Simulation summary

[r2SCAN] a-SiScTiON (23.3 at.% Si, 10 at.% Sc, 3.7 at.% Ti, 51 at.% O and 12 at.% N) (remark: a learned potential made the glass): energy of formation (E_form) = -2.728 eV per atom
[r2SCAN] amorphous Co-Fe-B alloy (22 at.% Fe and 12 at.% B, balance Co) (remark: a learned potential made the glass): harmonic cV at 500 K = 0.454 kJ/(kg K), harmonic cV at 600 K = 0.460 kJ/(kg K)
[r2SCAN+rVV10] amorphous lanthanum niobium oxide (Nb/(La+Nb) = 0.49) (remark: a learned potential made the glass): ρ = 5.56 g/cm^3
[r2SCAN with HSE06's shift] a-Se-As-Ge (17 at.% As and 16 at.% Ge, balance Se) (remark: a learned potential made the glass; this method failed a lab check: Tauc gap, between like materials): theoretical optical gap E_opt from Tauc extrapolation = 1.655 eV
[HSE06] amorphous HfO2, electrons trapped by the film itself, mean over sites (remark: this method failed its lab check; a learned potential made the glass): acceptor ionization energy (0/−) = 5.04 eV, (0/−) acceptor level below the conduction band = 0.61 eV, (−/2−) double acceptor level above the valence band = 4.87 eV, (−/2−) double acceptor level below the conduction band = 0.78 eV, (0/2−) transition level above the valence band = 4.96 eV, (0/2−) transition level below the conduction band = 0.69 eV
[r2SCAN] amorphous W51Ti49 (remark: a learned potential made the glass; some cells are partly ordered; this method failed its lab check): total thermal conductivity κ_tot at 100 K = 2.00 W/(m·K), total thermal conductivity κ_tot at 150 K = 2.85 W/(m·K), total thermal conductivity κ_tot at 200 K = 3.68 W/(m·K), total thermal conductivity κ_tot at 250 K = 4.50 W/(m·K), total thermal conductivity κ_tot at 400 K = 7.00 W/(m·K), total thermal conductivity κ_tot at 500 K = 8.69 W/(m·K)
[r2SCAN with HSE06's shift] a-Te-Sb (39 at.% Sb, balance Te) (remark: a learned potential made the glass): index of refraction (n) for 1550 nm light = 5.141
[r2SCAN+rVV10] a-ZTO (Sn:Zn = 57:43) (remark: a learned potential made the glass): harmonic cV at 500 K = 0.477 kJ/(kg K), harmonic cV at 600 K = 0.492 kJ/(kg K)